Computed values

LiV3Co4Sb4 (space group I-42m) by r²SCAN → antimony 5p occupation number per atom 3.8, normalized first moment of the occupied Sb 5p projected density of states about the VBM -3.51 eV
La4Bi2AsS (space group No. 74) by r2SCAN+rVV10 → unscreened plasma energy of the conduction electrons 2.72 eV, position of the lowest plasmon resonance 10.39 eV, α_s (opaque sample) 65 %, visible light transmittance of a 10 nm film 45 %, spectral extent of optical hyperbolicity 0.00 eV, ⟨ε_2^inter⟩ (800–2500 nm) 4.2
FrHCl2 (space group Immm) by r2SCAN+rVV10 → c-axis hole mass m_h,c 0.60 m_0, m_h* (∥ a) 26 m_0
Na2CuAs (space group No. 63) by r2SCAN shifted to the HSE06 gap → theoretical optical absorption onset relative to E_g 0.34 eV, direct absorption edge (α = 10 μm⁻¹) 1.72 eV, 589 nm absorption coefficient due to k-conserving transitions 28 per μm, maximum theoretical PV efficiency for a 0.5-micrometer-thick absorber (direct absorption only) 25.4 %
CoPdSe4 (space group No. 10) by r2SCAN+rVV10 → incompressibility 68 GPa
Sr5Sn2 (space group Ibam) by r²SCAN → nearest-neighbour bond length d(Sr–Sn) 3.43 Å, shortest Sr–Sr distance 3.70 Å
Cs2Cu2PaS4 (space group No. 12) by r2SCAN+rVV10 → separation of the two highest valence bands in the VBM spin channel 1.15 eV
AgPd2Te4 (space group Fd-3m) by r2SCAN+rVV10 → silver 4d occupation number per atom 9.8, Ag 4d-band center vs. E_F (occupied states) -4.80 eV, palladium 4d occupation number per atom 9.1, Pd 4d-band center vs. E_F (occupied states) -3.92 eV, tellurium 5s occupation number per atom 1.8, Te 5s-band center vs. E_F (occupied states) -11.80 eV
Mg2Zn4Ga3 (space group No. 2) by r²SCAN → zinc 3d occupation number per atom 10, Zn 3d-band center vs. E_F (occupied states) -8.01 eV, gallium 4s occupation number per atom 1.5, Ga 4s-band center vs. E_F (occupied states) -6.70 eV, gallium 4p occupation number per atom 3.2, Ga 4p-band center vs. E_F (occupied states) -3.53 eV
La3Ag3Al8 (space group No. 71) by r²SCAN → nearest-neighbour bond length d(Ag–Al) 2.65 Å, shortest Al–Al distance 2.68 Å, nearest-neighbour bond length d(La–Al) 3.21 Å
ScPd2Ga2Sn (space group No. 164) by r²SCAN → real permittivity ε′ at 633 nm -8.4, imaginary permittivity ε″ at 633 nm 18
Th5GeSe4 (space group No. 71) by r2SCAN+rVV10 → theoretical electronic band gap 0.00 eV